| formula | case | method | remark | potential energy U, with U = 0 for the slab at rest and the projectile infinitely far away [eV] |
|---|---|---|---|---|
| α-cristobalite SiO2(101) with 4.9 single silanols per nm², after adding 4.9 HCl per nm² | one impact of a neutral 50 eV Ar atom, incident along the normal, aimed at a point 0.1 Å from the highest Si atom, on a line that passes 1.42 Å from Cl 2.3 Å above the top and 0.07 Å from H 0.8 Å above the top, slab at 0 K, at the moment of the greatest force on the projectile | r2SCAN+rVV10 on r2SCAN geometries | not checked against measurements; one trajectory, not a mean | 12.55 |